Computed values

PBE predicts that the (11-20) surface of SrIn2SbP in P63mc (4.4 Å film) has an ionization potential of 3.76 eV.
r2SCAN+rVV10 gives a substitutional bismuth impurity at the titanium site in a sheet of TiSe2 (8.33% Bi) a density of states within about 0.4 eV of the Fermi energy of 0.183 states/eV per atom.